[rev-vdW-DF2] Mo2V2STe7 (P3m1), +1% uniaxial strain along [0001]: average DOS within approximately ±0.4 eV of the Fermi level = 0.499 states/eV per atom, degree of spin polarisation around EF = -9.20 %, maximum spin magnetic moment on a single atom = 0.815 μ_B, energy difference ΔE with respect to the unstrained lattice = 0.234 meV atom⁻¹, stress along the uniaxial loading direction (positive for tension) = 0.353 GPa